When anti-CdCl2-type Cs2O (space group R-3m) (+3% biaxial strain in the (0001) plane) is calculated with GGA-PBEsol, the static relative permittivity is 11.9. When α-quartz SiO2 (space group P3221) is calculated with GGA-PBEsol, the static relative permittivity is 4.7. In experiments on it, the static permittivity is 4.68 (quartz, single crystal). When Na5NpO6 (space group No. 12) is calculated with GGA-PBEsol, the static relative permittivity is 12.3. When ZnCdSeTe (space group P3m1) is calculated with GGA-PBEsol (remark: doubtful: the k-mesh, or the interpolation on it, may be too coarse), the static relative permittivity is 11.2. We ran GGA-PBEsol on Zr2N2O (space group No. 139) ((100)-plane biaxial strain: +3%, cell clamped out of plane) and found that its static relative permittivity is 17.9. When Hf3ZrO8 (space group I-42m) (-2% biaxial strain in the (001) plane) is calculated with r²SCAN, the static relative permittivity is 46.5. We ran GGA-PBEsol on CdSr2O3 (space group No. 12) and found that its static relative permittivity is 21.6. We ran r²SCAN+D3(BJ) on Rb6H4ClF (space group C2/m) and found that its static relative permittivity is 7.3. We ran GGA-PBEsol on InGaAlN3 (space group No. 156) (remark: doubtful) and found that its static relative permittivity is 11.5. When Zn6SSe2Te3 (space group No. 25) is calculated with r²SCAN, the static relative permittivity is 10.2. When 3C-SiC is calculated with GGA-PBEsol, the static relative permittivity is 10.4. In the lab, it shows a static permittivity of 10 (3C). When LiNbO3-type LiTaO3 is calculated with GGA-PBEsol, the static relative permittivity is 40.5. When it is measured, the static permittivity is 45 (single crystal). We ran GGA-PBEsol on GaAlPAs (space group No. 156) ((0001) in-plane biaxial strain of +3%) (remark: doubtful) and found that its static relative permittivity is 13.7. When Zr4N2O5 (space group No. 108) ((110)-plane biaxial strain: +2%, cell clamped out of plane) is calculated with r²SCAN, the static relative permittivity is 33.6. We ran GGA-PBEsol on zinc-blende AlAs (space group F-43m) and found that its static relative permittivity is 11.5. When AlAs (F-43m) is measured, the static permittivity is 10.1 (zincblende, 300 K). When Cs2UO4 (space group No. 65) is calculated with GGA-PBEsol, the static relative permittivity is 7.9.